First-principles data

CdI2-type HfSe₂, -1.5% axial strain in the [0001] direction by r2SCAN+D3(BJ) → hole mass (harmonic mean over directions) 0.495 m_e, energy relative to the unstrained cell 0.783 meV/atom, uniaxial stress, positive in tension -0.615 GPa